First-principles data

With r²SCAN+U, we obtain for Cu$_{2}$LaNaO$_{4}$ (No. 139) a maximum on-site magnetic moment of 0.55 μB and a volume magnetization μ$_{0M}$ of 0.00 T. With r²SCAN+U, we obtain for NbNi$_{4}$ZnO$_{8}$ (No. 160) a maximum on-site magnetic moment of 1.74 μB, a volume magnetization μ$_{0M}$ of 0.23 T, an abs((N_↑ − N_↓)/(N_↑ + N_↓)) at E$_{F}$ of 100 % and a lowest energy among non-FM spin configurations, referenced to FM of -20 meV per magnetic atom. Calculations on 2H-chromium disulfide (No. 194) with r2SCAN yield a maximum on-site magnetic moment of 1.62 μB, a volume magnetization μ$_{0M}$ of 0.00 T and a lowest energy among non-FM spin configurations, referenced to FM of -122 meV per magnetic atom. Calculations on Au$_{2}$Ca$_{2}$O$_{3}$ (No. 25) with r2SCAN (remark: the magnetic order is undecided) yield a maximum on-site magnetic moment of 0.14 μB. Calculations on Fe$_{17}$Rb$_{13}$O$_{32}$ (No. 82) with r²SCAN+U yield a maximum on-site magnetic moment of 3.85 μB, a volume magnetization μ$_{0M}$ of 0.06 T and a lowest energy among non-FM spin configurations, referenced to FM of -332 meV per magnetic atom. Calculations on Ni$_{5}$MgSc (No. 1) with r2SCAN (remark: the magnetic order is undecided) yield a maximum on-site magnetic moment of 0.37 μB, a volume magnetization μ$_{0M}$ of 0.12 T and an abs((N_↑ − N_↓)/(N_↑ + N_↓)) at E$_{F}$ of 32 %. With r²SCAN+rVV10, we obtain for NbSnSe$_{4}$ (No. 194) (remark: the magnetic order is undecided) a maximum on-site magnetic moment of 0.45 μB, a volume magnetization μ$_{0M}$ of 0.04 T, an abs((N_↑ − N_↓)/(N_↑ + N_↓)) at E$_{F}$ of 5 % and a lowest energy among non-FM spin configurations, referenced to FM of 0.0 meV per magnetic atom. Calculations on V$_{2}$GaO$_{4}$ (No. 109) with r²SCAN+U yield a maximum on-site magnetic moment of 1.82 μB, a volume magnetization μ$_{0M}$ of 0.00 T and a lowest energy among non-FM spin configurations, referenced to FM of -165 meV per magnetic atom. Calculations on Ir$_{2}$ScFe$_{3}$O$_{9}$ (No. 193) with r2SCAN yield a maximum on-site magnetic moment of 3.57 μB, a volume magnetization μ$_{0M}$ of 0.00 T and a lowest energy among non-FM spin configurations, referenced to FM of -294 meV per magnetic atom. Calculations on TiGa$_{3}$O$_{6}$ (No. 11) with r²SCAN+U yield a maximum on-site magnetic moment of 0.69 μB, a volume magnetization μ$_{0M}$ of 0.00 T and a lowest energy among non-FM spin configurations, referenced to FM of -25 meV per magnetic atom. With r²SCAN+rVV10, we obtain for VScCoS$_{4}$ (No. 91) a maximum on-site magnetic moment of 2.30 μB, a volume magnetization μ$_{0M}$ of 0.09 T, an abs((N_↑ − N_↓)/(N_↑ + N_↓)) at E$_{F}$ of 100 % and a lowest energy among non-FM spin configurations, referenced to FM of -95 meV per magnetic atom. With r2SCAN, we obtain for MnPdPt2 (P4/mmm) a maximum on-site magnetic moment of 4.09 μB, a volume magnetization μ$_{0M}$ of 0.93 T, an abs((N_↑ − N_↓)/(N_↑ + N_↓)) at E$_{F}$ of 1 % and a lowest energy among non-FM spin configurations, referenced to FM of 7 meV per magnetic atom.